We ran r²SCAN on CuHg2AlS4 (#82) (remark: the crystal is unstable) and found that its energy to release solid elemental sulfur is 0.42 eV per S atom.